DFT results

Y₃MgH₅ (P4/nmm, No. 129) / PBE / cell volume per atom 14.2 A^3/atom
shandite-type Ni₃In₂Se₂ / r2SCAN / computed bandgap 0.00 eV